Computed values

## SrFeCoP2 (No. 119)
r2SCAN meta-GGA results
bulk modulus B_0: 103 GPa